First-principles data

r²SCAN predicts that YRhPdZn (#216) has a volume of 17.0 Å³/atom.
r²SCAN+SOC predicts that Ta15MoSi8 (#44) has an average DOS within approximately ±0.4 eV of the Fermi level of 0.520 states/eV per atom.
r²SCAN+SOC gives ordered Mg0.5Hg0.25Zn0.25S (#156) an effective mass of electrons of 0.21 m0.
r²SCAN+D3(BJ)-ATM gives Ge replacing As in RbK2Cu3As2 (#166) (on 1 of 8 sublattice sites) a net spin magnetic moment per cell of 1 μB and a highest spin moment of any atom of 0.169 μB.
In the lab, SiO2 (amorphous) shows an ionisation energy of 9.4 eV. r²SCAN+rVV10 predicts that the (001) surface of α-cristobalite SiO2 (P41212) (8.8 Å film) has an ionization potential (IP) of 8.38 eV.
HISS gives the (100) surface of SrSnS2 (Pmn21) (8.3 Å film) an ionization potential (IP) of 5.00 eV.
PBEsol predicts that PtPd2Cu (#63) has an elastic Debye temperature θD of 290.3 K.
r²SCAN predicts that Pt replacing Mn in orthorhombic MnAl6 (on 1 of 6 sublattice sites) has an average DOS within approximately ±0.4 eV of the Fermi level of 0.290 states/eV per atom.
HSE06 predicts that Cl replacing Se (site 1 of 2) in Sc5SbSe4 (#12) (on 1 of 12 sublattice sites) has a substitutional energy of 1.14 eV.
MS-PBEl predicts that a neutral S vacancy (site 5 of 6) in Ta3WS6Te2 (P1) (24-atom cell, from the pure elements) (remark: doubtful: it includes the strain energy of another functional's geometry) has a defect formation enthalpy ΔHf of 3.29 eV.
r²SCAN+D3(BJ) predicts that Ta replacing Ga in zinc-blende GaAs (#216) (on 1 of 16 sublattice sites) (remark: doubtful: it includes the strain energy of another functional's geometry) has a substitutional energy of 2.39 eV.
PBEsol predicts that Pd replacing Mo in A15 Mo3Pt (8.33% Pd substitution) (remark: doubtful) has an average DOS within approximately ±0.4 eV of the Fermi level of 0.849 states/eV per atom.
PBEsol predicts that a slab model of the (001) surface of FeCo6Ni2 (thickness ≈ 10 Å, indices referred to the ordered cell, Pt substituted for the outermost Co) has an average DOS within approximately ±0.2 eV of the Fermi level of 1.246 states/eV per atom, a DOS spin polarization near EF of -58.84 % and a highest spin moment of any atom of 2.693 μB.
In experiments on Co2GeO4 (Fd-3m), the ordered moment is 3.2 μB (cubic, for Co, 4.2 K). PBEsol predicts that Co2GeO4 (Fd-3m) has an average DOS within approximately ±0.4 eV of the Fermi level of 0.621 states/eV per atom, a DOS spin polarization near EF of -98.99 % and a highest spin moment of any atom of 2.517 μB.
HSE06 predicts that Hf replacing Nb (next to 3 C and 3 N) in Zr3Nb2CN4 (#8) (on 1 of 6 sublattice sites) (remark: doubtful: it includes the strain energy of another functional's geometry) has a substitutional energy of -1.09 eV.
HSEsol gives a free-standing 2D crystal of BaSeS (#63) (1-layer-thick film) an ionization potential (IP) of 5.35 eV.
HSE03 gives As replacing Ge in L12 Ni3Ge (25% As substitution) (remark: doubtful: the average over energy may be far from the value at the Fermi level itself, and can even change the other way) an average DOS within approximately ±0.4 eV of the Fermi level of 0.376 states/eV per atom.
PBEsol predicts that Mg2LaZn4(100) surface (#139) (10.4 Å slab) has an E_vac − EF of 4.14 eV.
PBEsol predicts that the neutral S vacancy (next to 4 Zn) in Cd2Zn4S3Te3 (#156) (48-atom host supercell, chemical potentials taken from the elemental phases) has a defect formation enthalpy ΔHf of 3.19 eV.
WC gives a slab model of the (100) surface of BaInP (ca. 8 Å thick, in the ordered crystal's own setting) a calculated energy gap of 0.00 eV.
MACE-MPA-0 (machine-learned potential) predicts that ScNi(110) surface (#221) (13.3 Å slab) has a surface energy per unit area of 1.13 J/m².
HSE06 predicts that MnPdS2(11-20) surface (#166) (6.2 Å slab) has a calculated energy gap of 0.00 eV.
r²SCAN predicts that Sc2Hf3N4 (#164) has a lattice parameter a of 3.200 angstrom, a unit-cell parameter c of 12.96 angstrom, a density of 9.845 g/cm³, an average nearest-neighbour interatomic distance of 2.237 angstrom and a shortest interatomic distance of 2.229 angstrom.
r²SCAN+D3(BJ)-ATM gives Zn substituting for Hg (site 3 of 5) in CdHg5Te6 (P1) (1 in 10) a substitutional energy of -0.63 eV.
HSE06 predicts that TlCdInBr6(11-20) surface (#149) (14.0 Å slab) has a surface energy per unit area of 0.08 J/m².
PBEsol+DMFT predicts that MgLa2MnO6 (R-3) has a largest paramagnetic-state d-shell local moment at long times of 2.919 μB and a maximum short-time (τ = 0) d-shell moment of 3.122 μB.
HSE12s gives Mo3Ga2B2 (#71) an average DOS within approximately ±0.4 eV of the Fermi level of 0.523 states/eV per atom.
PBEsol+D3(BJ) gives a free-standing 2D crystal of ordered SnS1.5Te0.5 (#26) (2L) (remark: doubtful) an E_vac − EF of 5.72 eV.
PBEsol predicts that Ba2IrCuO6 (#87) has a formation energy per atom of -1.66 eV atom⁻¹.
MACE-MPA-0 (machine-learned potential) gives Pt replacing Ir in Ta2NbIr (#131) (on 1 of 8 sublattice sites) a substitutional energy of -0.01 eV.
r²SCAN+rVV10 gives Hf replacing Ti in Ti2Pt3Ni3 (#47) (on 1 of 8 sublattice sites) an average DOS within approximately ±0.4 eV of the Fermi level of 0.485 states/eV per atom.
r²SCAN+rVV10 predicts that Cu (Fm-3m) has an average DOS within approximately ±0.4 eV of the Fermi level of 0.282 states/eV per atom.